First-principles data

Task: estimate the r²SCAN+rVV10 result for Pa1 Sc1 Te4 (No. 12).
Answer: mean Bader basin volume (Sc) 12.0 Å³, mean Bader basin volume (Pa) 21.9 Å³ and mean Bader basin volume (Te) 43.0 Å³

Task: estimate the r²SCAN+rVV10 result for Ag3 Br8 Ir1 (No. 166).
Answer: mean Bader basin volume (Ag) 19.1 Å³, mean Bader basin volume (Ir) 15.8 Å³ and mean Bader basin volume (Br) 30.5 Å³

Q: What does DFT (r2SCAN) give for Pd2 Sn1 Tb2 (No. 127)?
A: The mean Bader charge (Tb) is 1.57 e, the mean Bader charge (Pd) is -1.24 e and the mean Bader charge (Sn) is -0.65 e.

Q: What does r²SCAN+U give for Sr2CeTi2O7 (I4/mmm)?
A: The mean Bader basin volume (Sr) is 16.6 Å³, the mean Bader basin volume (Ce) is 17.2 Å³, the mean Bader basin volume (Ti) is 6.9 Å³ and the mean Bader basin volume (O) is 13.2 Å³.

Q: What does r²SCAN+rVV10 give for C₁₂H₁₂N₁₀O₁₀S₂Zn (No. 2)?
A: The energy of formation is -0.23 eV per atom.

Task: estimate the r²SCAN+rVV10 result for Cl6 Re1 Tl2 (No. 225).
Answer: mean field temperature 37 K, Curie Weiss temperature -112 K, magnon bandwidth 13 meV and fastest magnon speed 9.5 km/s

Task: estimate the hybrid DFT (HSE06) result for C₂₈H₄₆Mn (No. 2).
Answer: calculated least direct gap 3.30 eV

Q: What does r²SCAN+rVV10 give for C₉H₁₁Cl₂NO₂ (No. 12)?
A: The electron density of states mass is 9.9 m_e, the effective density of conduction states at 300 K is 7.8e+20 per cm³, the distance to the next conduction band is 0.00 eV, the hole mass is 19 m_e, the hole density of states mass is 15 m_e and the effective density of valence states at 300 K is 1.4e+21 per cm³.

Task: estimate the r²SCAN+U+rVV10 shifted to the HSE06 gap result for Br8 Cu1 Fe2 Rb1 (No. 12).
Answer: refractive index at 589 nm (at 33° from c) 2.19, refractive index at 589 nm (along b) 3.36 and refractive index at 589 nm (at 43° from a) 3.03

Task: estimate the r²SCAN+U result for Ac2 Ce1 Ni1 O6 (No. 12).
Answer: energy of formation -3.15 eV per atom

Q: What does r²SCAN+rVV10 give for K3 Sc2 Te6 Ti1 (No. 12)?
A: The hole mass (along b) is 4.0 m_e, the hole mass (at 3° from a) is 5.4 m_e and the hole mass (at 3° from the normal to the ab plane) is 24 m_e.

Task: estimate the r²SCAN+rVV10 result for Cs1 Mg4 P2 Sb1 (No. 123).
Answer: calculated least direct gap 1.43 eV and calculated band gap with spin-orbit coupling 1.25 eV